Computed values

At the ωB97M-V//ωB97X-D3(BJ) level, HfF4 + Si2Cl6 → Hf(SiCl3)F3 + SiCl3F (silylation, gas phase) (remark: not checked against measurements; an atom bridges the metal and another atom in the product) shows a molar reaction enthalpy ΔrH at T = 298 K of 68.7 kJ/mol, a reaction free energy ΔG at 100 °C and 1 bar of 59.2 kJ/mol, a reaction free energy ΔG at 200 °C and 1 bar of 56.5 kJ/mol, a reaction free energy ΔG at 300 °C and 1 bar of 53.9 kJ/mol and a reaction free energy ΔG at 400 °C and 1 bar of 51.2 kJ/mol. According to PW6B95-D3(BJ)//ωB97X-D3(BJ), the gas-phase oxidative addition NbHCp2 + HI → NbH2Cp2I (remark: the same calculation in ωB97M-V missed its lab check on transition metals' reaction enthalpies) has a molar reaction enthalpy ΔrH at T = 298 K of -191.4 kJ/mol. According to PW6B95-D3(BJ)//ωB97X-D3(BJ), the gas-phase ligand exchange WOF4 + Al(N(CH3)2)3 → WO(N(CH3)2)F3 + Al(N(CH3)2)2F (remark: not checked against measurements) has a molar reaction enthalpy ΔrH at T = 298 K of -82.6 kJ/mol. At the PW6B95-D3(BJ)//ωB97X-D3(BJ) level, the gas-phase reaction SiF2(OH)2 + H2O → SiF(OH)3 + HF shows a molar reaction enthalpy ΔrH at T = 298 K of 38.2 kJ/mol.